1. reaction Co(iPr-amd)* → Co(CH3CH(CH2)NC(CH3)NCH(CH3)CH3)* + H* on Co/Si-terminated CoSi(100), iPr-amd: N,N'-diisopropylacetamidinate: optB88-vdW//rev-vdW-DF2 (remark: this method puts whole depositions too far uphill) reaction energy (each species adsorbed separately) 0.10 eV
2. the reaction SiH4* + Cl* → SiH3* + HCl* on Cu(111): rev-vdW-DF2 (remark: not checked against measurements) reaction energy (each species adsorbed separately) 0.67 eV
3. the reaction Ir(CH2CHCH2)* + O* → Ir(CH2CCH2)* + OH* on Ir(211): optB88-vdW//rev-vdW-DF2 (remark: this method puts whole depositions too far uphill) reaction energy (each species adsorbed separately) 0.17 eV
4. otherwise H-covered 4H-SiC(0001), reaction SiH3* → SiH2* + H* (decomposition of an adsorbed fragment; the group's H moves to a surface Si atom that is two bonds from its site) at two neighbouring top atoms (Si-SiH3 and bare Si), 0.98 nm² cell: HSE06-D3(BJ)//r2SCAN+rVV10 with a CCSD(T) cluster correction (remark: not checked against measurements) reaction energy -0.21 eV